DFT results

formula & space group & case & theory & remark & result \\
\hline
trigonal Sr6Sn2O & P-3m1, #164 & - & PBEsol & doubtful: the average over energy may be far from the value at the Fermi level itself, and can even change the other way & density of states within about 0.4 eV of the Fermi energy 0.338 states/eV per atom \\
2H-NbTe2 & P63/mmc, #194 & 2D sheet, 2 layers & HISS & - & density of states within about 0.2 eV of the Fermi energy 0.785 states/eV per atom \\
orthorhombic Ga5Sb2AsSe3 & Pmm2, #25 & - & r2SCAN & - & electron effective mass 0.19 mₑ \\
VPd2Au & R3m & (11-20) surface, 4.1 Å film & r2SCAN & - & electron work function 4.6 eV \\